Simulation summary

transition-state theory on r2SCAN+rVV10 predicts that tetrakis(ethylmethylamido)hafnium adsorbed on Cu2O(100) with 5.6 bridging OH per nm² (a model of copper's native oxide) (1.43 nm² cell) (remark: not checked against measurements) has an activation energy of non-dissociative desorption at 250 °C (Arrhenius) of 1.43 eV, a log10 A (s⁻¹), molecular desorption, 250 °C of 21.7, a 150 °C rate constant for desorption as the intact molecule, as log10(k/s⁻¹) of 4.7, a 250 °C rate constant for desorption as the intact molecule, as log10(k/s⁻¹) of 7.9, a 350 °C rate constant for desorption as the intact molecule, as log10(k/s⁻¹) of 10.1 and a 450 °C rate constant for desorption as the intact molecule, as log10(k/s⁻¹) of 11.7. transition-state theory on rev-vdW-DF2//r2SCAN+rVV10 gives phenol adsorbed on pristine W(110) (surface cell area 1.13 nm²) (remark: this method missed its lab check on desorption) an activation energy of non-dissociative desorption at 250 °C (Arrhenius) of 2.71 eV, a 150 °C rate constant for desorption as the intact molecule, as log10(k/s⁻¹) of -13.3, a 250 °C rate constant for desorption as the intact molecule, as log10(k/s⁻¹) of -7.1, a 350 °C rate constant for desorption as the intact molecule, as log10(k/s⁻¹) of -3.0 and a 450 °C rate constant for desorption as the intact molecule, as log10(k/s⁻¹) of 0.0. transition-state theory on optB88-vdW//r2SCAN+rVV10 gives (cyclopentadienyl)tris(dimethylamido)hafnium adsorbed on a full inhibitor layer of hexanethiol (bound by HexSH + OH* → C6H13S* + H2O; 4.2 per nm²), less one molecule per cell, on amorphous HfO2 with 6.7 OH per nm² (1.19 nm² cell) (remark: not checked against measurements; one patch of a glass that a learned potential made; the reference layer relaxed to a lower form; with estimated vibrations) an activation energy of non-dissociative desorption at 250 °C (Arrhenius) of 1.15 eV, a 150 °C rate constant for desorption as the intact molecule, as log10(k/s⁻¹) of 5.4, a 250 °C rate constant for desorption as the intact molecule, as log10(k/s⁻¹) of 8.1 and a 350 °C rate constant for desorption as the intact molecule, as log10(k/s⁻¹) of 9.8. transition-state theory on rev-vdW-DF2//r2SCAN+rVV10 gives H2O adsorbed on a full inhibitor layer of 1,2,4-triazole (bound by triazole + OH* → C2H2N3* + H2O; 3.4 per nm²) on OH-terminated amorphous SiO2 (4.1 OH nm⁻²) (surface cell area 1.45 nm²) (remark: r2SCAN+rVV10 missed its lab check on layers' densities and losses; one patch of a glass that a learned potential made; the slab has a lower form) an activation energy of non-dissociative desorption at 250 °C (Arrhenius) of 0.53 eV, a 150 °C rate constant for desorption as the intact molecule, as log10(k/s⁻¹) of 10.8, a 250 °C rate constant for desorption as the intact molecule, as log10(k/s⁻¹) of 12.0 and a 350 °C rate constant for desorption as the intact molecule, as log10(k/s⁻¹) of 12.8. transition-state theory on r2SCAN+rVV10 predicts that dicarbonyl(cyclopentadienyl)(ethyl)ruthenium adsorbed on a full inhibitor layer of acetylacetone (enol) (bound by Hacac + NH2* → C5H7O2* + NH3; 3.4 per nm²) on a-Si3N4 slab terminated by NH2 (4.3 nm⁻²) and NH (4.3 nm⁻²) (surface cell area 1.16 nm²) (remark: not checked against measurements; one patch of a glass that a learned potential made; the slab has a lower form; with estimated vibrations) has an activation energy of non-dissociative desorption at 250 °C (Arrhenius) of 0.56 eV, a log10 A (s⁻¹), molecular desorption, 250 °C of 17.9, a 150 °C rate constant for desorption as the intact molecule, as log10(k/s⁻¹) of 11.3 and a 250 °C rate constant for desorption as the intact molecule, as log10(k/s⁻¹) of 12.6. transition-state theory on rev-vdW-DF2//r2SCAN+rVV10 gives H2O adsorbed on a full inhibitor layer of pyridine (bound by pyridine → C5H4N* + ½ H2; 4.5 per nm²) on clean TiN(100) (surface cell area 1.78 nm²) (remark: r2SCAN+rVV10 missed its lab check on layers' densities and losses) an activation energy of non-dissociative desorption at 250 °C (Arrhenius) of 0.74 eV, a 150 °C rate constant for desorption as the intact molecule, as log10(k/s⁻¹) of 7.7, a 250 °C rate constant for desorption as the intact molecule, as log10(k/s⁻¹) of 9.4, a 350 °C rate constant for desorption as the intact molecule, as log10(k/s⁻¹) of 10.6 and a 450 °C rate constant for desorption as the intact molecule, as log10(k/s⁻¹) of 11.4. transition-state theory on r2SCAN+rVV10 gives MoO2Cl2 adsorbed on a full inhibitor layer of CF3COOH (bound by CF3COOH → C2OF3* + O* + ½ H2; 3.9 per nm²), less one molecule per cell, on pristine Mo(110) (surface cell area 1.54 nm²) (remark: not checked against measurements; with estimated vibrations) an activation energy of non-dissociative desorption at 400 °C (Arrhenius) of 2.19 eV, a log10 A (s⁻¹), molecular desorption, 400 °C of 18.2, a 250 °C rate constant for desorption as the intact molecule, as log10(k/s⁻¹) of -3.0, a 400 °C rate constant for desorption as the intact molecule, as log10(k/s⁻¹) of 1.8 and a 550 °C rate constant for desorption as the intact molecule, as log10(k/s⁻¹) of 4.7. transition-state theory on rev-vdW-DF2//r2SCAN+rVV10 gives GaCl3 adsorbed on a full inhibitor layer of (dimethylamino)trimethylsilane (bound by SiMe3(NMe2) + H* → SiC3H9* + C2H7N; 2.7 per nm²), less one molecule per cell, on OH-terminated amorphous Al2O3 (7.2 OH nm⁻²) (surface cell area 1.11 nm²) (remark: not checked against measurements; one patch of a glass that a learned potential made; the slab has a lower form; with estimated vibrations) an activation energy of non-dissociative desorption at 250 °C (Arrhenius) of 1.80 eV, a 150 °C rate constant for desorption as the intact molecule, as log10(k/s⁻¹) of -3.0, a 250 °C rate constant for desorption as the intact molecule, as log10(k/s⁻¹) of 1.1 and a 350 °C rate constant for desorption as the intact molecule, as log10(k/s⁻¹) of 3.9.